First-principles data

- InGaAl₂Sb₄ in #38, point defect Ge_{Ga} (site 2 of 2), 1 out of 4: rev-vdW-DF2 calculated occupied-unoccupied gap 0.000 eV
- CaTi2IrO8 in Cmmm: DFT-r2SCAN lattice constant a 6.500 Å, b 6.743 Å, unit-cell parameter c 6.275 Å